First-principles data

r2SCAN predicts that Ti₂Mo₃As₄ (C2/m) has a volume of 17.4 Å³ per atom.
r²SCAN+U predicts that Bi₄NiCoO₈ (P4/n) has an energy of formation of -1.29 eV per atom.
r2SCAN gives LiInCr₄O₈ (F4̄3m) a calculated least direct gap of 2.20 eV.
HSE06 gives PdSnF₈ (Imm2) an energy of formation of -1.81 eV per atom.